DFT results

At the TASK level, the (001) surface of CdAs2 [P41212] (20.6 Å film) shows an ionization energy of 4.57 eV.
According to DFT-r2SCAN, a (100) slab of Sr2CuGe2O7 [P-421m, no. 113] (4.1 Å thick) has an ionization energy of 5.22 eV.
At the DFT-PBEsol level, a film, in (110) orientation, of Yb2Si2O7 (t ≈ 11 Å, outermost O atoms replaced with Se) (remark: 4f levels left out) shows an ionization energy of 6.55 eV.
At the HISS level, a (11-20) slab of NaScS2 [R-3m, no. 166] (7.4 Å thick) shows an ionization energy of 6.18 eV.
According to DFT-HSE06, a (010) slab of IrIn2BiO8 [Cmmm, no. 65] (10.4 Å thick) (remark: not the ground state) has an ionization energy of 7.12 eV.
According to DFT-HSE06, a film, in (001) orientation, of CaPtH4 (~10 Å thick, indexed on the ordered crystal's axes, outermost H replaced by F) has an ionization energy of 5.40 eV.
According to DFT-HSE06, a (010) slab of PbTe2 [Pnnm, no. 58] (11.8 Å thick) has an ionization energy of 4.39 eV.
According to DFT-HSE06, a (100) slab of CdHg3ZnTe5 [Imm2, no. 44] (4.5 Å thick) has an ionization energy of 5.50 eV.
According to DFT-HSE06, a (11-20) slab of Na2Li2CaBi2 [R-3m, no. 166] (7.4 Å thick) has an ionization energy of 4.09 eV.
At the sX-LDA level, a (001) slab of Rb2ZrCl2I4 [C2/m, no. 12] (6.4 Å thick) shows an ionization energy of 6.53 eV.
At the DFT-PBEsol level, the (010) surface of BeZn2S3 [Imm2] (5.5 Å film) shows an ionization energy of 5.86 eV.
According to MS0, a freestanding sheet of WMo2Se3Te3 [Cm, no. 8] (2-layer slab) (remark: doubtful) has an ionization energy of 4.72 eV.
At the DFT-HSE06 level, a (110) slab of Ca2Ge3O8 [C2/m, no. 12] (5.1 Å thick) shows an ionization energy of 8.04 eV.
According to DFT-PBEsol, a (10-10) slab of SrSiV2O8 [P-3, no. 147] (4.6 Å thick) has an ionization energy of 7.32 eV.
According to sX-LDA, a (001) slab of BiBO3 [P21/c, no. 14] (7.9 Å thick) has an ionization energy of 6.87 eV.
At the DFT-r2SCAN level, a (010) slab of laurionite-type HPbOI (10.4 Å thick) shows an ionization energy of 5.61 eV.
At the DFT-PBEsol level, a (100) slab of Na5InO4 [Pmmn, no. 59] (11.0 Å thick) shows an ionization energy of 3.98 eV.
At the r²SCAN+D3(BJ)-ATM level, the (010) surface of Ga2AlAsSe3 [Cm] (7.7 Å film) (remark: doubtful: the cells may differ in a second way, such as a distortion that only some of them made, so their differences needn't come from the stated change) shows an ionization energy of 6.20 eV.
According to DFT-r2SCAN, a (11-20) slab of SrCa2N2 [P-3m1, no. 164] (5.9 Å thick) has an ionization energy of 2.87 eV.
According to rMS-RPBEl, a (100) slab of In2GaAs3 [Cmc21, no. 36] (12.3 Å thick) has an ionization energy of 4.85 eV.
At the DFT-HSE06 level, a (100) slab of Rb2MgCl2I2 [I4/mmm, no. 139] (12.7 Å thick) shows an ionization energy of 6.00 eV.
At the DFT-r2SCAN level, the (11-20) surface of HgAsP [P3m1] (5.2 Å film) shows an ionization energy of 4.78 eV.
According to optB86b-vdW, a (010) slab of MoBiO4 [Pnc2, no. 30] (8.1 Å thick) has an ionization energy of 4.52 eV.
At the HSEsol level, substitutional Sn on the Ga site (SnGa) (next to 1 Ga and 3 Te) in a sheet of Ga2TeS (1 of 18 replaced) (remark: doubtful) shows an ionization energy of 4.01 eV.